Calculations on La$_4$Cu$_3$Zn (P4/mmm, tetragonal) (at 8 GPa) with DFT (r2SCAN) yield a calculated energy gap of 0.00 eV.

With DFT-PBEsol, we obtain for Sb$_3$AlP$_3$As (Amm2, orthorhombic) a calculated energy gap of 0.00 eV.

With DFT-PBEsol, we obtain for Mg$_3$SnTe$_4$ (R$\bar{3}$m, rhombohedral) a calculated energy gap of 0.00 eV.

With hybrid DFT (HSE06), we obtain for Y$_2$Sc (Cmcm, orthorhombic) (on the lattice of La2Sc) a calculated energy gap of 0.00 eV.

Calculations on In$_2$GaAl$_2$P$_5$ (I$\bar{4}$m2, tetragonal) with RS-DDH yield a calculated energy gap of 2.20 eV.

With DFT-PBEsol, we obtain for VW (Fd$\bar{3}$m, cubic) (+1.5% biaxial strain in the (111) plane) a calculated energy gap of 0.00 eV.

Calculations on TaNi$_2$Si$_2$ (I4/mmm, tetragonal) (on the lattice of HfNi2Si2) with WC yield a calculated energy gap of 0.00 eV.

With DFT (r2SCAN), we obtain for Sn3Si5 (I-42m) a calculated energy gap of 0.71 eV.

Calculations on CaIrRuGe$_2$ (I$\bar{4}$m2, tetragonal) with hybrid DFT (HSE06) yield a calculated energy gap of 0.00 eV.

Calculations on ordered Ga$_{0.5}$Al$_{0.5}$N (P4/nmm, tetragonal) (at 2.5 GPa) with WC yield a calculated energy gap of 2.07 eV.

Calculations on CoAgSn$_4$ (P4/mmm, tetragonal) (on the lattice of CoCuSn4) with hybrid DFT (HSE06) yield a calculated energy gap of 0.00 eV.

With HSE12s, we obtain for Ag$_2$Ga$_2$TeSe$_3$ (C2, monoclinic) (on the lattice of Ag2Al2TeSe3) a calculated energy gap of 1.48 eV.

Calculations on HfRuIr$_6$ (P4/mmm, tetragonal) with SCAN yield a calculated energy gap of 0.00 eV.

With DFT-PBEsol, we obtain for MgPt2In (I4/mmm) (+3% biaxial strain in the (001) plane) a calculated energy gap of 0.00 eV.

With hybrid DFT (HSE06), we obtain for TiP$_4$ (C2/m, monoclinic) (on the lattice of VP4) a calculated energy gap of 0.00 eV.

With GW (G0W0@HSE06), we obtain for ordered GaP$_{0.5}$Sb$_{0.5}$ (Cm, monoclinic) a calculated energy gap of 1.29 eV.

With mTASK, we obtain for full-Heusler TiCo$_2$Ge (+2% biaxial strain in the (110) plane) (remark: doubtful) a calculated energy gap of 0.00 eV.

With HISS, we obtain for Ca2SnO4 (Pbam) (-3% biaxial strain in the (001) plane) a calculated energy gap of 5.48 eV. In the lab, unstrained Ca2SnO4 (Pbam) shows a band gap of 5.05 eV.

With hybrid DFT (HSE06), we obtain for TiCrN (P4/nmm, tetragonal) a calculated energy gap of 0.00 eV.

Calculations on Cd$_3$Hg$_2$Zn$_3$S$_8$ (P3m1, trigonal) (at 4.5 GPa) with RS-DDH yield a calculated energy gap of 1.82 eV.

Calculations on NaBiZr2O6 (Imm2) with hybrid DFT (HSE06) yield a calculated energy gap of 4.28 eV.

With HISS, we obtain for TaRhCoCu (F$\bar{4}$3m, cubic) a calculated energy gap of 0.00 eV.

With hybrid DFT (HSE06), we obtain for Pb2Sn2S3Se (Cm) a calculated energy gap of 0.47 eV.

With TM, we obtain for LaPdPb$_2$Si (I4mm, tetragonal) (on the lattice of LaPdGe2Si) a calculated energy gap of 0.00 eV.

Calculations on Mg2GeO4 (Fd-3m) (-2% biaxial strain in the (001) plane) with DD-r2SCANH yield a calculated energy gap of 7.28 eV. When Mg2GeO4 (spinel, Fd-3m) is measured, the optical gap is 5.1 eV (film, spectroscopic ellipsometry).

With DFT (r2SCAN), we obtain for Pb$_3$ZnSe$_2$Te$_2$ (R3m, rhombohedral) a calculated energy gap of 0.81 eV.

With rVV10, we obtain for CaMgVI$_6$ (P312, trigonal) (-1% biaxial strain in the (0001) plane) a calculated energy gap of 1.45 eV.

Calculations on CaMgPCl (R$\bar{3}$m, rhombohedral) with vdW-DF3-opt1 yield a calculated energy gap of 2.05 eV.

With DSH, we obtain for rutile tin(IV) oxide (P4$_2$/mnm, tetragonal) (-1.2% uniaxial strain along [100]) a calculated energy gap of 4.13 eV. Experimentally, SnO2 (P42/mnm) has a band gap of 3.6 eV (n-type).

With hybrid DFT (HSE06), we obtain for InSc$_3$O$_6$ (R$\bar{3}$, rhombohedral) a calculated energy gap of 5.81 eV.

Calculations on HfTiSi2O8 (C222) (-0.75% uniaxial strain along [010]) with r2SCAN+D3(BJ)-ATM yield a calculated energy gap of 2.82 eV.

With HISS, we obtain for TiMoGe$_4$ (F222, orthorhombic) a calculated energy gap of 0.00 eV.